Calculated properties

[DFT-r2SCAN] orthorhombic AuSc₃N (Imma): Sc 3d PDOS at EF (states/eV/Sc atom) = 0.96, Au 5d PDOS at EF (states/eV/Au atom) = 0.074, N 2p PDOS at EF (states/eV/N atom) = 0.037